DFT results

| Compound | Functional | Remark | Reaction energy E$_{rxn}$, non-interacting separate adsorbates [eV] |
|---|---|---|---|
| CCHCHCH(C)O* dissociation into CCHCHCHO* and C* on Ru(10$\bar{1}$1) | optB88-vdW//rev-vdW-DF2 | not checked against measurements | -1.09 |